DFT results

At the r²SCAN level, YFeSi3 (I4mm) (remark: metallic, and in good metals electrons carry most of the heat) shows a K/μ of 1.77, a compressional wave velocity of 6.80 km s⁻¹, a shear wave velocity of 3.86 km s⁻¹, a Debye-averaged speed of sound of 4.29 km s⁻¹, a Debye temperature of 511 K and a glass limit of κ_lat of 1.3 W/mK.
At the r²SCAN level, Y2CoPdAl4 (Amm2) (remark: metallic, and in good metals electrons carry most of the heat) shows a K/μ of 1.86, a compressional wave velocity of 5.66 km s⁻¹, a shear wave velocity of 3.17 km s⁻¹, a Debye-averaged speed of sound of 3.53 km s⁻¹, a Debye temperature of 397 K and a glass limit of κ_lat of 0.96 W/mK.
At the r2SCAN+rVV10 level, CrAmO6 (C2) shows a K/μ of 1.53, a compressional wave velocity of 3.32 km s⁻¹, a shear wave velocity of 1.96 km s⁻¹, a Debye-averaged speed of sound of 2.17 km s⁻¹, a Debye temperature of 271 K and a glass limit of κ_lat of 0.71 W/mK.
At the r²SCAN level, Sb4O7 (P-1) shows a K/μ of 1.26, a compressional wave velocity of 4.16 km s⁻¹, a shear wave velocity of 2.58 km s⁻¹, a Debye-averaged speed of sound of 2.85 km s⁻¹, a Debye temperature of 345 K and a glass limit of κ_lat of 0.86 W/mK.
At the r²SCAN level, Sc7SnS5 (Cmcm) (remark: metallic, and in good metals electrons carry most of the heat) shows a K/μ of 2.06, a compressional wave velocity of 6.34 km s⁻¹, a shear wave velocity of 3.44 km s⁻¹, a Debye-averaged speed of sound of 3.84 km s⁻¹, a Debye temperature of 427 K and a glass limit of κ_lat of 1.0 W/mK.
At the r2SCAN+rVV10 level, Sr8AsP5 (I-4) (remark: metallic, and in good metals electrons carry most of the heat) shows a K/μ of 1.87, a compressional wave velocity of 4.40 km s⁻¹, a shear wave velocity of 2.46 km s⁻¹, a Debye-averaged speed of sound of 2.74 km s⁻¹, a Debye temperature of 268 K and a glass limit of κ_lat of 0.56 W/mK.
According to r2SCAN+rVV10, YSbSe3 (P21/m) has a K/μ of 2.01, a compressional wave velocity of 3.17 km s⁻¹, a shear wave velocity of 1.74 km s⁻¹, a Debye-averaged speed of sound of 1.94 km s⁻¹, a Debye temperature of 189 K and a glass limit of κ_lat of 0.40 W/mK.
According to r2SCAN+rVV10, C7H8N4S (P2_1) has a K/μ of 2.05, a compressional wave velocity of 3.61 km s⁻¹, a shear wave velocity of 1.96 km s⁻¹, a Debye-averaged speed of sound of 2.19 km s⁻¹, a Debye temperature of 304 K and a glass limit of κ_lat of 0.91 W/mK.